With GAM, we obtain for a neutral tin monovacancy in NiSnTe4 (P2/m, no. 10) (24-atom host supercell) a DOS near EF (about ±0.4 eV) of 0.563 states/eV per atom.
Calculations on a neutral carbon monovacancy in Sc4C2F (R-3m, no. 166) (28-atom host supercell) with DFT-r2SCAN yield a DOS near EF (about ±0.4 eV) of 0.618 states/eV per atom.
With BEEF-vdW, we obtain for an antimony dopant on a selenium site (5-fold site) in In4Se3S2 (C2/m, no. 12) (16.7% Sb substitution) a DOS near EF (about ±0.4 eV) of 0.236 states/eV per atom.
Calculations on a molybdenum dopant on a tungsten site in VWCr2 (P4/mmm, no. 123) (substitution level 1/8) with DFT-r2SCAN yield a DOS near EF (about ±0.4 eV) of 0.597 states/eV per atom.
With DFT-PBEsol, we obtain for UV2 (Fd-3m, no. 227) a DOS near EF (about ±0.4 eV) of 1.753 states/eV per atom.
With BLYP, we obtain for a neutral nitrogen interstitial defect in WRu3Si2 (P4/mmm, no. 123) (24-atom host supercell) (remark: doubtful) a DOS near EF (about ±0.4 eV) of 0.406 states/eV per atom.
Calculations on a cadmium dopant on a copper site in TiCoPtCu (Pmmm, no. 47) (substitution level 1/8) with DFT (LDA) yield a DOS near EF (about ±0.4 eV) of 0.565 states/eV per atom.
Calculations on Al4Nb3C6 (R-3m, no. 166) with DFT-r2SCAN yield a DOS near EF (about ±0.4 eV) of 0.229 states/eV per atom.
With r2SCAN+rVV10+SOC, we obtain for Si substituting for Sb in RhZnSb (F-43m) (1 in 8) a DOS near EF (about ±0.4 eV) of 0.501 states/eV per atom.
With DFT-r2SCAN, we obtain for Pt8Ag4Se15S (Pm, no. 6) a DOS near EF (about ±0.4 eV) of 0.464 states/eV per atom.
With AM05, we obtain for a neutral hydrogen interstitial defect in BaGa3Al4 (P4/mmm, no. 123) (32-atom host supercell) a DOS near EF (about ±0.4 eV) of 0.249 states/eV per atom.
With r2SCAN+rVV10, we obtain for a neutral Co vacancy in Ti5Mn4Co (P4/mmm) (40-atom cell) (remark: doubtful) a DOS near EF (about ±0.4 eV) of 0.846 states/eV per atom, a spin polarization P close to the Fermi level of -56.23 %, a net μ_spin per cell of 11.32 Bohr magnetons and a largest local spin magnetic moment μ_spin of 2.240 Bohr magnetons.
With DFT-r2SCAN, we obtain for a cerium dopant on a niobium site in Cu3Nb2O8 (P-1, no. 2) (substitution level 1/4) (remark: not the ground state) a DOS near EF (about ±0.4 eV) of 0.112 states/eV per atom, a spin polarization P close to the Fermi level of -9.76 %, a net μ_spin per cell of 5 Bohr magnetons and a largest local spin magnetic moment μ_spin of 0.669 Bohr magnetons.
Calculations on Al substituting for Ga in MgPd2Ga (P63/mmc) (1 in 8) with optPBE-vdW yield a DOS near EF (about ±0.4 eV) of 0.392 states/eV per atom.
Calculations on a neutral nitrogen monovacancy (site 2 of 3) in Hf4Zr2C3N3 (Pmm2, no. 25) (24-atom host supercell) with v2-sregTM yield a DOS near EF (about ±0.4 eV) of 0.262 states/eV per atom.
Calculations on a zinc dopant on a tin site in Sc4RuRh2Sn (R-3m, no. 166) (substitution level 1/4) with HISS yield a DOS near EF (about ±0.4 eV) of 0.353 states/eV per atom.